First-principles data

* La3Pt2NiZnSn2 (No. 38): PBEsol (remark: without LO-TO splitting) ω_max(Γ) 195 1/cm
* ScZrPtPd (No. 216): PBEsol (remark: without LO-TO splitting) ω_max(Γ) 221 1/cm
* CdZn3S2Se2 (Cm): PBEsol (remark: without LO-TO splitting) ω_max(Γ) 317 1/cm
* Mg4AgIn5 (No. 123): PBEsol (remark: without LO-TO splitting) ω_max(Γ) 202 1/cm
* Ta3Au2 (No. 139): EAM (force field) (remark: doubtful: it relaxed to a cell whose proportions differ from the given one's by over 8%; without LO-TO splitting) ω_max(Γ) 139 1/cm
* BaMg2S3 (No. 71): PBEsol (remark: without LO-TO splitting) ω_max(Γ) 342 1/cm
* CaNi2Ga2 (P4/nmm): PET-OMat-S (machine-learned potential) (remark: without LO-TO splitting) ω_max(Γ) 236 1/cm
* Ca2Pd2Cu (No. 71): PET-OMAD-S (machine-learned potential) (remark: without LO-TO splitting) ω_max(Γ) 225 1/cm
* Au2Cu3In (No. 189): PET-OMat-S (machine-learned potential) (remark: without LO-TO splitting) ω_max(Γ) 194 1/cm
* Ni2Cu3Al3 (No. 189): MACE-MPA-0 (machine-learned potential) (remark: without LO-TO splitting) ω_max(Γ) 348 1/cm
* BeZn4S5 (No. 119): PBEsol (remark: without LO-TO splitting) ω_max(Γ) 560 1/cm
* BiAs3Se6 (P21/m): PET-MAD-S 1.6 (machine-learned potential) (remark: without LO-TO splitting) ω_max(Γ) 255 1/cm
* InGa3Al2N6 (P31m): PBEsol (remark: without LO-TO splitting) ω_max(Γ) 728 1/cm
* KClF6 (No. 148): PBEsol (remark: without LO-TO splitting) ω_max(Γ) 580 1/cm
* ZrNbW2N4 (No. 187): PBEsol (remark: without LO-TO splitting) ω_max(Γ) 690 1/cm
* Au2Cu2Sn3Bi (No. 156): PBEsol (remark: without LO-TO splitting) ω_max(Γ) 214 1/cm